| compound | system | theory | remark | logarithm of the equilibrium constant (log_10 K) at 25 °C |
|---|---|---|---|---|
| Ti(OH)4(H2O)2 + C3H6O3 = Ti(C3H4O3)(OH)2(H2O)2 + 2 H2O (aqueous) | ligand, in any protonation state: L-lactate | PBE0-D3(BJ)/SMD//B3LYP-D4 with no outer waters | not checked against measurements, and ωB97M-V/SMD's mean absolute error on binding constants is 8.1 log units | 9.5 |